DFT results

| formula | symmetry | functional | remark | highest optical phonon frequency at Γ [1/cm] |
|---|---|---|---|---|
| YbSe | Pm-3m | DFT (PBEsol) | without LO-TO splitting | 86 |